DFT results

reaction Sc(Cp)* + H* → Sc* + CpH* on Sc/Si-terminated ScSi(010) (axes c < a < b) by rev-vdW-DF2 (remark: the saddle is only one stage's, and another may be higher; DFT didn't follow the whole path) → Sc-C distance in the transition state (breaking bond) 2.96 Å, C-H distance in the transition state (forming bond) 1.17 Å, magnitude of the transition state's imaginary frequency (rigid slab) 42 cm-1, net Bader charge on the adsorbate in the transition state -0.65 e, zero-point correction to the forward barrier 0.04 eV
an isolated pair of neutral Ti and Tl atoms, lowest electronic state found, the interaction energy over the bare nuclei's repulsion by scalar-relativistic r2SCAN (remark: not checked against measurements; r2SCAN's free Ti atom has a configuration that isn't the lowest in CCSD(T); lacks spin-orbit coupling, which matters here) → screening function (1 Å apart) 0.00705, screening function (1.1 Å apart) 0.00512, screening function (1.2 Å apart) 0.00373, screening function (1.3 Å apart) 0.00273, screening function (1.4 Å apart) 0.00199, screening function (1.5 Å apart) 0.00145